Simulation summary

* Cu2MgSe4Sn (No. 31): r2SCAN VBM-referenced center of mass of the occupied Se 4p partial DOS -3.58 eV
* Ba4NpSe6 (No. 167): r2SCAN+rVV10 VBM-referenced center of mass of the occupied Se 4p partial DOS -1.65 eV
* AgBr8Cs4Tl3 (No. 166): r2SCAN+rVV10 VBM-referenced center of mass of the occupied Ag 4d partial DOS -1.63 eV, n(Br 4p) per atom summed over filled states 5.6, VBM-referenced center of mass of the occupied Br 4p partial DOS -1.41 eV
* CsCuCm2S4 (Cmcm): r2SCAN+rVV10 center of gravity of occupied Cm 5f states relative to the valence band edge Ev -2.89 eV, n(S 3p) per atom summed over filled states 4.8, VBM-referenced center of mass of the occupied S 3p partial DOS -2.84 eV
* PuRbTe2 (No. 166): r2SCAN+rVV10 VBM-referenced center of mass of the occupied Te 5s partial DOS -10.70 eV, n(Te 5p) per atom summed over filled states 4.6, VBM-referenced center of mass of the occupied Te 5p partial DOS -2.34 eV
* Ba3FeS6U (No. 167): r2SCAN+rVV10 VBM-referenced center of mass of the occupied U 5f partial DOS -0.86 eV, n(S 3p) per atom summed over filled states 5.0, VBM-referenced center of mass of the occupied S 3p partial DOS -2.93 eV
* Ag2Cl8RuTl (No. 10): r2SCAN+rVV10 VBM-referenced center of mass of the occupied Ru 4d partial DOS -2.90 eV, n(Cl 3p) per atom summed over filled states 5.4, VBM-referenced center of mass of the occupied Cl 3p partial DOS -3.67 eV
* SSeSn2 (No. 26): r2SCAN+rVV10 VBM-referenced center of mass of the occupied S 3p partial DOS -3.34 eV
* Cs2PbCd2S4 (C2/m): r2SCAN+rVV10 VBM-referenced center of mass of the occupied Cd 4d partial DOS -8.25 eV, n(S 3p) per atom summed over filled states 5.1, VBM-referenced center of mass of the occupied S 3p partial DOS -1.98 eV
* In2PuSe4Y (No. 10): r2SCAN+rVV10 VBM-referenced center of mass of the occupied Pu 5f partial DOS -0.84 eV, n(Se 4p) per atom summed over filled states 4.5, VBM-referenced center of mass of the occupied Se 4p partial DOS -2.94 eV
* Cl6CrK2Tl2 (No. 12): r2SCAN+U+rVV10 VBM-referenced center of mass of the occupied Cr 3d partial DOS -1.71 eV, n(Cl 3p) per atom summed over filled states 5.6, VBM-referenced center of mass of the occupied Cl 3p partial DOS -3.24 eV
* Tl5At2Cl3 (C2/m): r2SCAN+rVV10 VBM-referenced center of mass of the occupied Cl 3p partial DOS -2.59 eV
* Hg3Se4Tl2 (No. 15): r2SCAN+rVV10 VBM-referenced center of mass of the occupied Se 4p partial DOS -2.00 eV
* AlS4Se4Ti4 (No. 216): r2SCAN VBM-referenced center of mass of the occupied S 3p partial DOS -3.60 eV
* AgBr5U (No. 15): r2SCAN+rVV10 VBM-referenced center of mass of the occupied Br 4p partial DOS -2.70 eV
* C12H8Br2S (No. 7): r2SCAN+rVV10 VBM-referenced center of mass of the occupied Br 4p partial DOS -3.57 eV